Computed values

We ran PET-OMat-S (machine-learned potential) on the (010) surface of Nb2WMo3 (Cmm2) (6.8 Å film) and found that its E_surf is 2.7 J/m².
When the (010) surface of SnSiO4 (Cmmm) (9.7 Å film) is calculated with PBEsol, the valence band maximum below the vacuum level is 7.0 eV.
We ran HSE06@PBE on a sheet of Janus SnSSe (2-layer slab) (remark: doubtful) and found that its conduction band minimum below the vacuum level is 4.8 eV.
We ran PBEsol on InAlB₂Sb₄(010) surface (#8) (4.0 Å thick film) and found that its E_surf is 0.4 J/m².
We ran PBEsol on MgZnGe2O6 (C2/c) and found that its mixing energy relative to MgGeO₃ and ZnGeO₃ in the C2/c structure is -2.246 meV per atom.
When a neutral selenium vacancy in a sheet of WSSe (36-atom simulation cell, biaxially strained in-plane by -1%) is calculated with PBE (remark: doubtful), the conduction band minimum below the vacuum level is 3.8 eV.
We ran AM05 on WRuO4 (Cmmm) and found that its density of states within about 0.2 eV of the Fermi energy is 0.481 states/eV per atom.
When SnGe₂SeTe₂ (#156) is calculated with LDA (remark: without LO-TO splitting), the highest Γ-point phonon frequency is 178 1/cm.